Simulation summary

* Bi3InO7 (space group C2221): r²SCAN V/N 14 A^3/atom
* hexagonal Zr5Sb3 (zirconium antimonide) (space group P63/mcm), (10-12) face: r²SCAN+rVV10 surface energy σ 1.4 J m⁻²